DFT-r2SCAN gives an ordered alloy with Y substituting for 1 of 8 In atoms in InP [F-43m, No. 216] (electrically neutral F-43m cell of In7YP8, tensile test along [111], fully relaxed apart from the imposed strain) a length of the most stretched In–P bond at 12.5% tensile strain of 2.870 Å, a length of the most stretched In–P bond at 15% tensile strain of 3.007 Å, a length of the most stretched In–P bond at 15.8% tensile strain of 3.059 Å, a length of the most stretched In–P bond at 16.2% tensile strain of 3.096 Å, a length of the most stretched In–P bond at 16.9% tensile strain of 3.144 Å and a length of the most stretched In–P bond at 17.5% tensile strain of 3.225 Å.